Calculated properties

crystal & space group & system & functional & VBM depth below vacuum [eV] \\
\hline
Zr3Se2S4 & #2 & isolated sheet, 2-layer-thick film & PBE+D3(BJ) & 6.0 \\
orthorhombic Ca3NAs(001) & - & film 13.3 angstroms in thickness & PBEsol+D3 & 1.2 \\
gamma-lithium aluminium oxide(001) & - & film 4.7 angstroms in thickness & HSE06@PBE & 7.3 \\
SnGeSi4(010) & #44 & H-terminated 8.0 Å slab & PBEsol & 4.5 \\